Crystal & System & Theory & Remark & Binding energy (positive if bound) relative to 2 separate atoms of interstitial H 5.8 Å into the amorphous InGaZn4O7 (Fermi level at mid-gap of amorphous InGaZn4O7) [eV] \\
\hline
an O vacancy with added 2 H near the interface of amorphous HfO2 on amorphous InGaZn4O7 & 2.7 Å into the amorphous InGaZn4O7 from interface 1 & r2SCAN & one site in one model; includes a wider rearrangement of the stack; an unsure charge correction; a lower structure may be missing; the passivant doesn't stay bonded at the defect; binding against interstitial H probably comes from the glass's unlike sites, not an attraction; not checked against measurements & 0.96 \\